GaAs with 1×10¹³ cm⁻³ Ge at −0.31% strain
functional: VASP (r2SCAN)
remark: the next with an even envelope
energy difference between the ground state and the next level: 11.8 meV

Ca in 6 nm of Ga18In18N36
functional: VASP (HSE06 on PBE+U geometries)
trap level above the valence band edge: 0.5262 eV
electron capture barrier: 0.221 eV
decimal logarithm of the non-radiative Shockley–Read–Hall lifetime: -6.94 s
common logarithm of the IQE at 10 amperes per square centimeter: 1.71 %

orthorhombic PrYPd2 [#59]
functional: r²SCAN
heat of formation: -0.86 eV per atom

hexagonal BaPt [#194]
functional: PBE
heat of formation: -0.80 eV per atom

tetragonal La2Si [#140], (100) face
functional: PBE
remark: perhaps lowered by a distortion
specific surface energy: 0.86 J m-2

trigonal CdBr [#164]
functional: r2SCAN+rVV10
density: 5.24 g/cm3
formation energy ΔEcp relative to the most competing phases: 72 meV/atom
cohesive energy Ec: 2.10 eV per atom

Th2Au [I4/mcm], (001) surface
functional: PBE
specific surface energy: 1.09 J m-2

tetragonal YOCl [#129], (001) face
functional: HSE06, with the vacuum from r2SCAN+rVV10
ionization energy I from DFT-HSE06: 8.30 eV
EA (HSE06, most stable surface): 1.92 eV

monoclinic Rb3BS3 [#14]
functional: r2SCAN+rVV10
magnetic moment per atom: 0.00 μB per atom

rhombohedral LiBiMgCl6 [#146], gap: HSE06, wavelength: 589, thickness: 500
functional: r2SCAN+rVV10
calculated Kane energy parameter of the lowest vertical band-to-band transition: 0.75 eV

hexagonal Ta2CS [#194]
functional: r2SCAN+rVV10
heat of formation: -0.84 eV per atom

GdZrP [I4/mmm], (001) surface
functional: r²SCAN
dissociation barrier of adsorbed H2 (r2SCAN): 0.40 eV
ΔE‡_diss from H2(g) (r²SCAN): 0.30 eV
DFT-r2SCAN energy of side-by-side H2 dissociation products: -1.03 eV
DFT-r2SCAN transition-state energy for bond cleavage in H2: 0.30 eV
r²SCAN adsorption energy E_ads of molecularly adsorbed H2: -0.11 eV

Cu2O, doped with 10^19.85 cm⁻³ N, grown at 835 °C with anion share 1
functional: VASP (PBEsol)
acceptor energy level: 0.145 eV

hexagonal LaNiP [#194], (10-12) face
functional: learned potential, on a structure that it relaxed and DFT didn't
N adsorption energy from a machine-learned potential (structure relaxed with the same potential): -0.54 eV

orthorhombic CuRhSnS4 [#74], (103) face
functional: r²SCAN
remark: may be polar
specific surface energy: 0.72 J m-2

GaAs–GaP mixed crystal with 10% GaP and Be impurities at a density of 10^16.2 cm⁻³ (growth conditions: 800 °C, anion share 0.5)
functional: VASP (PBEsol with hybrid band edges)
log10 of the hole concentration in cm⁻³: 16.19
log10 of the compensating charge density in e/cm³: 13.71
solid solubility as log10(atoms/cm³): 19.98
solute supersaturation Δμ: -1.44 eV

rhombohedral Y3AsS3 [#161]
functional: r²SCAN
heat of formation: -2.16 eV per atom

orthorhombic InSbO4 [#65]
functional: r²SCAN
electronic dielectric permittivity εel (r2SCAN meta-GGA): 4.14

Si–VO pair (threefold O site) in polar-phase HfO2 for Δμ(O) = −2 eV
functional: VASP (PBEsol, Makov-Payne)
thermodynamic trap depth for the first electron: 1.32 eV
lattice relaxation energy for the first electron: 1.33 eV
binding energy E_bind: 1.06 eV

Hf2Tl2S [P-3m1]
functional: r²SCAN
density: 12.18 g/cm3
cohesive energy Ec: 4.39 eV per atom
total density of states (TDOS) at EF: 0.481 per eV per atom

cubic TiPtIn [#216]
functional: r2SCAN+rVV10
calculated band gap: 0.00 eV

monoclinic NeArAs4O6 [#8]
functional: vdW-DF3-opt2
heat of formation: -1.08 eV per atom

rhombohedral PbGeO3 [#148], (0001) face, against: CdTe
functional: r2SCAN+rVV10
ionisation energy I at the semilocal level: 4.96 eV
χ (semilocal DFT): 1.72 eV

trigonal YScGeI [#156]
functional: r²SCAN
V/N: 27.9 Å³ per atom